First-principles data

When Br1 Cl4 Cs2 I1 Sn1 (space group I4mm, #107) is calculated with LAK, the alloy formation enthalpy from the I4/mmm parent compounds Cs2SnCl4Br2 and Cs2SnCl4I2 is 4.704 meV per atom.